## LiMg2Pt (space group Fm-3m, cubic), +0.5% biaxial strain in the (001) plane
PBE results
computed Eg: 0.00 eV